Simulation summary

1. C4 O1 Zr8 [P-4m2, tetragonal], neutral point defect V_C (site 3 of 3), simulation box of 26 atoms: optPBE-vdW density of states within about 0.4 eV of the Fermi level 0.637 states/eV per atom
2. ordered Ta0.875Nb0.125C [P2/m, monoclinic]: r2SCAN+SOC density of states within about 0.4 eV of the Fermi level 0.307 states/eV per atom
3. alpha-Ti [P63/mmc], Sr substituting for Ti, 5.56% Sr: rev-vdW-DF2 density of states within about 0.4 eV of the Fermi level 1.342 states/eV per atom
4. intermetallic Fe6Co2PtNi [P4mm, tetragonal], point defect Mn_Fe (next to 4 Fe and 4 Ni), with 8.33% manganese: r²SCAN density of states within about 0.4 eV of the Fermi level 0.533 states/eV per atom, spin polarisation near the Fermi level -50.83 %, net spin moment of the cell 45.15 μB, largest spin moment on one atom 3.503 μB